We ran PBE on ZrHfN2 (P-3m1) and found that its D(E) averaged from about 0.4 eV below to about 0.4 eV above E_F is 0.247 states/eV per atom.